DFT results

Formula, Symmetry, Case, Functional, Work function [eV]
Mg5VRh6 intermetallic, No. 65, "(010) slab, 6.5 Å slab", vdW-DF-C09, 3.92